{"compound": "α-Al2O3", "space_group": "R-3c", "system": "Ca on Al's site, charge 0, spin 1/2, about C1 symmetry, nucleus: O with 4 Al at 1.84 to 1.98 Å, 4.92 Å from the atom with the most spin", "method": "DFT-HSE06", "net p spin on the atom (in its PAW sphere) [electrons]": 0.018}
{"compound": "monoclinic hafnium oxide", "space_group": "P2₁/c", "system": "complex formed by an interstitial Cu atom and an Y-on-Hf substitution (Cuᵢ–Y_Hf), charge +1, spin 1/2, about C1 symmetry, nucleus: O with 1 Cu at 1.92 Å and 3 Hf at 2.14 to 2.21 Å, 1.92 Å from the atom with the most spin", "method": "DFT-HSE06", "net p spin on the atom (in its PAW sphere) [electrons]": 0.077}
{"compound": "ordered Hf₀.₅Zr₀.₅O₂", "space_group": "Pc", "system": "complex formed by a W-on-Hf substitution and a Ga-on-Hf substitution (W_Hf–Ga_Hf), polar orthorhombic phase, Hf and Zr in alternate (001) planes, charge -2, spin 3/2, about C1 symmetry, nucleus: O with 2 Zr at 2.11 to 2.23 Å, 1 W at 2.19 Å and 1 Hf at 2.26 Å, 2.19 Å from the atom with the most spin", "method": "DFT-HSE06", "net p spin on the atom (in its PAW sphere) [electrons]": 0.019}
{"compound": "2H-aluminum nitride", "system": "complex formed by a Mg-on-Al substitution and a Li-on-Al substitution (Mg_Al–Li_Al), charge 0, spin 3/2, about Cs symmetry, nucleus: N with 3 Al at 1.89 to 1.92 Å and 1 Li at 2.12 Å, 3.46 Å from the atom with the most spin, mean of 2 alike", "method": "DFT-HSE06", "net p spin on the atom (in its PAW sphere) [electrons]": 0.488}